PtNb₂Zr [Ama2, no. 40] was studied in DFT (r2SCAN) (remark: doubtful), where its energy of mixing from Nb3Pt and Zr3Pt in the Pm-3n structure equals -12.94 meV/atom.